Calculated properties

formula & symmetry & functional & mobility with 10¹⁹ electrons per cm³ at 600 K by AMSET [cm²/(V s)] \\
\hline
Cd3BeTe4 & P-43m & AMSET without the carriers' screening of phonons (r²SCAN's bands fitted to HSE06's, with spin-orbit coupling) & 126 \\
PdSeS & P212121 & AMSET without the carriers' screening of phonons (r²SCAN's bands fitted to HSE06's, with spin-orbit coupling) & 95 \\
AgGaTeS & Cc & AMSET without the carriers' screening of phonons (r²SCAN's bands fitted to HSE06's, with spin-orbit coupling) & 130 \\
Ag2AlBSe4 & I-4 & AMSET without the carriers' screening of phonons (r²SCAN's bands fitted to HSE06's, with spin-orbit coupling) & 99 \\
kesterite Cu2BeSnSe4 & - & AMSET without the carriers' screening of phonons (r²SCAN's bands fitted to HSE06's, with spin-orbit coupling) & 152 \\
defect chalcopyrite HgIn2Te4 & - & AMSET without the carriers' screening of phonons (r²SCAN's bands fitted to HSE06's, with spin-orbit coupling) & 152 \\